DFT-PBEsol run on CaMgB8 (Pmn21) finished: cell volume per atom = 9.3 Å³/atom
PET-OMAD-S (machine-learned potential) run on monoclinic Pd₆Cu₃AgSb₂ (Cm) finished: cell volume per atom = 14.9 Å³/atom